- Co$_4$Sc$_3$P$_4$ (space group Immm): r²SCAN ΔH$_f$ -1.1 eV atom⁻¹
- V$_4$Ba$_3$O$_{13}$ (space group C2/c): r2SCAN+U ΔH$_f$ -2.8 eV atom⁻¹